Computed values

## rock salt NaF
B3LYP results
long-wavelength transverse optical (TO) phonon frequency: 238 cm-1
measured: zone-centre TO phonon 245 cm⁻¹ (rock-salt, far-IR reflectance)

## olivine LiNiPO₄
r2SCAN+U results
remark: the highest polar mode's
long-wavelength transverse optical (TO) phonon frequency: 1139 cm-1

## InTe-II
SCAN results
long-wavelength transverse optical (TO) phonon frequency: 83.3 cm-1

## spinel Co₃O₄
PBEsol+U, on the crystal relaxed again in that, with a U of 3.32 eV on Co results
remark: the highest polar mode's
long-wavelength transverse optical (TO) phonon frequency: 665 cm-1

## γ-CuI (F-43m, cubic)
BLYP results
long-wavelength transverse optical (TO) phonon frequency: 96.5 cm-1
measured: zone-centre TO phonon 126 cm⁻¹ (zincblende, k = 0)

## NiO (Fm-3m)
B3LYP results
long-wavelength transverse optical (TO) phonon frequency: 348 cm-1
measured: zone-centre TO phonon 401 cm⁻¹ (NaCl type)

## wittichenite BiCu₃S₃
HSEsol results
remark: the highest polar mode's
long-wavelength transverse optical (TO) phonon frequency: 358 cm-1

## pyrophanite (MnTiO₃) (R-3, rhombohedral)
PBE0 results
remark: the highest polar mode's
long-wavelength transverse optical (TO) phonon frequency: 701 cm-1